Simulation summary

crystal & space group & system & functional & result \\
\hline
In$_2$Ga$_2$AlN$_5$ & No. 20 & +0.5% uniaxial strain along [010] & DFT-PBE & hole mass (harmonic mean over directions) 0.264 m_e; energy relative to the unstrained cell 0.127 meV/atom; uniaxial stress, positive in tension 0.640 GPa \\
monoclinic NbBiP2I2 & P2/m & - & PBE+D3(BJ) & formation energy -0.03 eV/atom \\